{"formula": "NbMo2Cu", "sg": "P4/mmm", "xc": "HISS", "density of states N(E) averaged over approximately EF ± 0.2 eV [states/eV per atom]": 0.552, "Fermi velocity averaged over the Fermi surface [10⁵ m/s]": 6.191}
{"formula": "CrMn2Ni", "sg": "Fm-3m, no. 225", "case": "+3.6% biaxial strain in the (001) plane", "xc": "PET-OMat-S (machine-learned potential)", "strain energy per atom [meV atom⁻¹]": 14.61, "mean in-plane stress (negative in compression) [GPa]": 6.075}
{"formula": "Mg3Zn4S5Se2", "sg": "R3m", "xc": "PET-OMAD-S (machine-learned potential)", "formation energy per atom [eV/atom]": -0.99}
{"formula": "MnAlF5", "sg": "Immm, no. 71", "case": "+1.6% biaxial strain in the (100) plane", "xc": "r²SCAN", "remark": "without LO-TO splitting", "highest optical phonon frequency at Γ [1/cm]": 709}